According to r2SCAN shifted to the HSE06 gap, In3TaO7 (space group #2) has a zero-frequency electronic refractive index of 2.11, a high-frequency dielectric constant of 4.43, a n at 589 nm of 2.17, a Δn (long-wavelength limit) of 0.092, a birefringence at 589 nm of 0.102 and an Abbe number of 23.

At the r2SCAN shifted to the HSE06 gap level, CaCrO4 (space group #63) shows a refractive index for 589 nm light polarised parallel to the a-axis of 2.03, a refractive index at 589 nm for light polarized along b of 2.00 and a c-axis refractive index at 589 nm of 2.05.

According to r²SCAN, LaRhTe (space group #194) has a cell volume per atom of 24.6 Å^3/atom.

At the r²SCAN level, Hf2ZrCu6 (space group #191) shows a density of states at the Fermi level of 0.40 per eV per atom.

At the r²SCAN level, Sc4IrPt5 (space group #12) shows a Sc 3d electron count per atom (filled states) of 1.8, a barycentre of the filled part of the Sc 3d band referenced to the Fermi energy of -3.09 eV, an Ir 5d electron count per atom (filled states) of 8.1, a barycentre of the filled part of the Ir 5d band referenced to the Fermi energy of -2.62 eV, a Pt 5d electron count per atom (filled states) of 9.0 and a barycentre of the filled part of the Pt 5d band referenced to the Fermi energy of -3.57 eV.

According to r²SCAN, Pd6Zn5Al (space group #71) has a Pd 4d PDOS at E_F (states/eV/Pd atom) of 0.14, a Zn 3d PDOS at E_F (states/eV/Zn atom) of 0.006 and an Al 3p PDOS at E_F (states/eV/Al atom) of 0.44.

According to r²SCAN, PrCo2Ge2 (space group #139) has a formation enthalpy of -0.53 eV/atom.

At the r²SCAN level, AgMg(SO4)2 (space group P21/c) shows an elastic modulus c46 of -1.3 GPa.

At the r²SCAN level, LaPdGa2Ge (space group #44) shows a CIELAB lightness L* of 79, a redness (a*) of -1, a color parameter b* of -1 and a chroma (C*_ab) of 1.

According to r²SCAN, Y8P3NSe4 (space group #166) (remark: metallic, and in good metals electrons carry most of the heat) has a bulk-to-shear modulus ratio of 1.48, a speed of sound (longitudinal) of 5.73 km/s, a speed of sound (transverse waves) of 3.42 km/s, a Debye sound velocity v_D of 3.78 km/s, a Debye temperature θ_D of 400 K and an amorphous limit of the lattice thermal conductivity of 0.88 W m-1 K-1.

According to r2SCAN+rVV10, Cs2Se2O5 (space group #8) has an energy above the convex hull of 28 meV per atom, a cohesive energy E_c of 3.75 eV/atom and a volumetric mass density of 4.46 g cm⁻³.

At the r²SCAN level, Rh2O2F3 (space group #15) shows an elastic modulus c46 of -18.3 GPa.

At the HSE level, bischofite (MgCl2·6H2O) shows a theoretical direct band gap of 6.48 eV and a theoretical E_gap with SO coupling of 6.47 eV.

According to r2SCAN+rVV10, Tl5US5 (space group #12) has a conduction-band density-of-states effective mass of 4.7 m₀, an effective density of states for electrons at T = 300 K of 2.5e+20 cm⁻³, an energy separation to the next conduction band of the same spin of 0.09 eV, an effective mass (holes) of 45 m₀, a density of states effective mass of holes of 15 m₀ and a N_V (300 K) of 1.4e+21 cm⁻³.

At the r2SCAN+rVV10 level, Rb3TlI4 (space group #139) shows an energy above the convex hull of 9 meV per atom, a cohesive energy E_c of 2.79 eV/atom, a volumetric mass density of 4.29 g cm⁻³ and a formation energy with SOC of -1.422 eV/atom.

According to r2SCAN+rVV10, SrAlSb (space group #62) has a real permittivity ε′ at 633 nm of 15 and an optical dielectric constant (imaginary part, 633 nm) of 19.